Calculated properties

compound	case	functional	remark	Hf-O bond length (min) [Å]	maximum bond distance r$_{max}$(Hf–O) [Å]	bond length between surface Hf and adsorbate Br [Å]
amorphous HfO$_2$ surface at a coverage of 6.7 OH per nm²	surface Hf atom (bonded to 6 O, and to Br of the adsorbate; 3.1 Å below the adsorbate-free surface's top heavy atom) beside reacted SiBr4 (split into Br3Si (on O) and Br (on Hf)), coverage 0.84 per nm²	r2SCAN+rVV10	one small patch, and a learned potential made the glass; other products may be lower	2.04	2.33	2.68